Compound, Space group, Case, Theory, Remark, Workfunction [eV], experimental value
SnRuLa3, "P21/m, no. 11", "(010)-oriented surface, d_slab = 10.9 Å", vdW-DF-C09, -, 1.56, -
Cr3Pd2, -, "(110) film, about 8 Å thick, with V for the outermost Cr", r²SCAN, -, 4.75, -
1T-TiSSe, -, "isolated sheet, 3 ML", r²SCAN, doubtful, 5.59, -
HfN, "P63/mmc, no. 194", "(11-20)-oriented surface, d_slab = 7.9 Å", vdW-DF3-opt2, -, 3.95, HfN (Fm-3m): work function 3.7 eV
In2Mg2Sr2Ba, "R-3m, no. 166", "(11-20)-oriented surface, d_slab = 7.8 Å", SG4, -, 2.87, -
VHfGe, "P4/nmm, no. 129", "(100)-oriented surface, d_slab = 11.0 Å", r2SCAN+SOC, -, 4.18, -
Pd2Pt3, -, "slab model of the (110) surface, approximately 8 Å thick, {100} in cubic notation, with copper replacing the outermost palladium", LDA, -, 5.53, -
WV3, "Cmcm, no. 63", "(001)-oriented surface, d_slab = 4.3 Å", GGA-PBEsol, -, 4.78, -
ZrNiSi, I4/mmm, "(001) surface, 19.4 Å film", optB86b-vdW, -, 3.27, -
IrRu2Si3, "P4/mmm, no. 123", "(101)-oriented surface, d_slab = 5.6 Å", r²SCAN, -, 4.45, -
MnRbP, "P4/nmm, no. 129", "(101)-oriented surface, d_slab = 14.5 Å", GGA-PBEsol, -, 2.92, -
Pt2Ag, P-3m1, "(10-10) surface, 11.9 Å film", HISS, -, 5.11, -
FeNi2, P-62m, "(10-10) surface, 11.7 Å film", HSE12, "doubtful: the cells may be in different spin or electronic states, so their differences needn't come from the stated change", 4.61, -
WTaSi4, "P4/mmm, no. 123", "(110)-oriented surface, d_slab = 6.8 Å", LDA, -, 4.71, -
Cu2CeSi2, "I4/mmm, no. 139", "(100)-oriented surface, d_slab = 6.0 Å", r2SCAN+D3(BJ)+SOC, -, 4.00, -
GaY3Si3, "Imm2, no. 44", "(010)-oriented surface, d_slab = 10.4 Å", GGA-PBEsol, -, 3.85, -
Mo10Ta, "C2/m, no. 12", "(110)-oriented surface, d_slab = 8.3 Å", GGA-PBEsol, -, 4.18, -
OsKOBr4, "C2/m, no. 12", "isolated sheet, 2 ML", rVV10, -, 6.47, -
MnGa3, P42/mnm, "(100) surface, 6.2 Å film", r²SCAN, doubtful, 4.00, -
Ni2MoSi2, "P4/mbm, no. 127", "(100)-oriented surface, d_slab = 16.8 Å", GGA-PBEsol, -, 5.20, -
AlRh2Sc3, "P4/mmm, no. 123", "(110)-oriented surface, d_slab = 9.1 Å", HSE, -, 3.97, -
MgRh2Bi4, R-3m, "(10-11) surface, 7.7 Å film", HSE, -, 4.22, -
GaInPd2Ca, "P4/nmm, no. 129", "(100)-oriented surface, d_slab = 8.7 Å", r²SCAN, -, 3.87, -
RuCo2Ag, P3m1, "(11-20) surface, 3.9 Å film", r2SCAN+rVV10, -, 4.28, -